DFT results

According to optB88-vdW, hexagonal TaVN2 (space group P-6m2, #187) (P-6m2 atomic arrangement with 33% mixed pairs) has a formation energy per atom of -1.19 eV/atom.